First-principles data

formula	case	method	remark	H-Ge distance at the transition state (a bond that the reaction forms) [Å]	C-H distance at the transition state (a bond that the reaction breaks) [Å]	Ga-C distance at the transition state (a bond that the reaction breaks, shorter of two) [Å]	Ga-C distance at the transition state (a bond that the reaction breaks, longer of two) [Å]	lower bound on the transition state's imaginary frequency [cm-1]
Ge/Si(001)-2×1 with its top layer made of Ge and nothing else adsorbed	reaction Ga(C2H5)2* → GaC2H5* + H* + C2H4(g) (β-hydride elimination; the group's β H atom goes to a surface Ge atom that is three or more bonds from its site) at the two atoms of one dimer (Ge-Ga(C2H5)2 and Ge-H), simulation cell of area 2.36 nm²	r²SCAN+rVV10	the surface rearranged as it relaxed	1.64	1.59	2.31	3.32	554